amorphous SiO$_{2}$/amorphous InGaZnO$_{4}$ heterostructure, O atom (bonded to 2 Si at 1.60 to 1.63 Å with an angle of 158°; 4.6 Å from the defect's centre; 1.3 Å into the amorphous SiO2 from the interface) at an O vacancy with added F (charge +1; 5.7 Å into the amorphous SiO2 from the interface) in a stack
functional: PBEsol ΔSCF on HSE06 geometries
remark: atoms' shifts narrowly missed their lab check; one small model of the interface; includes this model's interface dipole
core-level O 1s binding-energy shift (relative to the mean line inside the amorphous InGaZnO4 without the defect): 1.46 eV
initial-state part of the O 1s shift (relative to the mean line inside the amorphous InGaZnO4 without the defect): -0.10 eV
final-state (screening) part of the O 1s shift (relative to the mean line inside the amorphous InGaZnO4 without the defect): 1.56 eV

amorphous indium-zinc oxide (5:1 In:Zn), O atom (of a hydroxyl; neighbours In at 2.22 Å (which has 6 O), In at 2.29 Å (5 O), In at 2.40 Å (6 O); H at 0.972 Å; 0.97 Å from the defect) at interstitial H (charge -1; as a hydroxyl; nearest metals Zn at 2.6 Å, In at 2.6 Å, In at 2.7 Å, In at 2.8 Å and In at 2.8 Å)
functional: HSE06 ΔSCF on r2SCAN geometries
remark: a learned potential made the glass; it may ionize in a larger cell; metals trap two of the electrons, and in HSE06 such forms are almost never as stable as charge +1; includes a lasting rearrangement of the glass; without the cell's charged background, about 0.2 eV higher per unit of positive charge
core-level O 1s binding-energy shift (relative to its element's mean in the defect-free film): 1.27 eV